{"formula": "HoZrN2", "sg": "R-3m", "case": "(10-14) surface", "xc": "RPBE", "RPBE adsorption energy of C [eV]": 3.04}